First-principles data

At the PET-OMAD-S (machine-learned potential) level, Br3Cd2Cl3Cs2 [No. 187] (remark: without LO-TO splitting) shows a highest zone-center phonon of 236 cm-1. According to PBE, ZrTiO4 [Pmmm] (+2% uniaxial strain along [001], other dimensions held) has a hole mass (harmonic mean over directions) of 2.689 m_e, an energy relative to the unstrained cell of 5.283 meV/atom and a uniaxial stress, positive in tension of 7.330 GPa. According to r2SCAN, AuCu2Ni6Sn3 [No. 71] (biaxial ε∥ = +2%, (100) plane) has a density of states within about 0.4 eV of the Fermi level of 0.522 states/eV per atom. According to rigid-ion Morse (force field), ZrO2 [P42/nmc] (-1.2% biaxial strain in the (001) plane) (remark: doubtful) has an energy relative to the unstrained cell of 7.614 meV/atom and a mean in-plane stress, positive in tension of -9.431 GPa. At the MACE-MPA-0+D3(BJ) (machine-learned potential) level, GeO8SiSn2 [No. 160] shows a formation energy of -1.79 eV/atom. According to PBEsol, a sheet of AsI3 (+0.5% biaxial strain in its plane) has an ionization potential of 6.16 eV. At the rVV10 level, GeSe4Ti [No. 10] (in the unit cell of TiSnSe4) shows a mean distance to the nearest neighbour of 2.622 Å and a mean distance from the Ge site to its 6 nearest neighbours of 2.694 Å. At the PBE level, MgO3Ru [No. 148] (in the unit cell of MgFeO3) shows a density of states within about 0.2 eV of the Fermi level of 0.778 states/eV per atom, a spin polarisation near the Fermi level of 9.07 % and a largest spin moment on one atom of 0.319 μB. At the PET-OMat-S (machine-learned potential) level, BRe3 [No. 63] (uniaxial strain ε = +1% along [100]) shows an energy relative to the unstrained cell of 1.245 meV/atom and a uniaxial stress, positive in tension of 3.163 GPa. At the PBEsol level, willemite-II N4Si3 shows a density of 3.462 g/cm³, a mean distance to the nearest neighbour of 1.748 Å, a lattice constant a of 6.457 Å and a shortest distance from Si to another atom of 1.748 Å. When N4Si3 (hexagonal) is measured, the density is 3.17 g/cm³. According to PBE+D3, Be2Cd2S3Se [No. 25] (remark: doubtful) has a hole mass (harmonic mean over directions) of 0.460 m_e. According to PBEsol+U, MnO3Ti [No. 161] has a magnetic moment of 0.00 μB/atom. At the PBE level, GeO7Sc2Si [No. 8] (pressure: 4 GPa) (remark: without LO-TO splitting) shows a highest zone-center phonon of 1071 cm-1. According to PET-OMat-S (machine-learned potential), GeO8Si3 [No. 71] (biaxial ε∥ = +3%, (010) plane) (remark: without LO-TO splitting) has a highest zone-center phonon of 828 cm-1. At the PBEsol level, Ba2O3Pd [No. 71] (biaxial ε∥ = +1.5%, (001) plane) shows a density of states within about 0.2 eV of the Fermi level of 0.165 states/eV per atom, an energy relative to the unstrained cell of 4.529 meV/atom and a mean in-plane stress, positive in tension of 2.831 GPa. According to r2SCAN, O6Pb2TiZr [No. 25] (biaxial ε∥ = +3%, (001) plane) (remark: doubtful: the cells may differ in a second way, such as a distortion that only some of them made, so their differences needn't come from the stated change) has an electron effective mass of 1.04 m_e.